DFT results

r2SCAN+rVV10 run on pristine Ru(0001), surface Ru atom (bonded to 9 Ru, and to 2 C of the adsorbate; 0.1 Å above the adsorbate-free surface's top heavy atom; one of 2 alike) beside intact adsorbed HfCp2Me2, coverage 0.99 × 10¹⁴ cm⁻² (remark: at best metastable, as a reacted form is lower) finished: shortest bond length Ru-Ru = 2.66 Å, longest bond length Ru-Ru = 2.73 Å, shortest bond length Ru-C (to the adsorbate) = 2.28 Å, longest bond length Ru-C (to the adsorbate) = 2.29 Å